Simulation summary

[r2SCAN+U] monoclinic Cs3NiO6 in C2/c: calculated least direct gap = 0.84 eV
[HSE06 hybrid DFT] cubic SnWZr2 in F-43m: calculated least direct gap = 0.07 eV
[r2SCAN+U] tetragonal Ba2CoNbO6 in I4/mmm: calculated least direct gap = 1.53 eV
[DFT (PBE)] GaCrS3 in Fddd: calculated least direct gap = 0.83 eV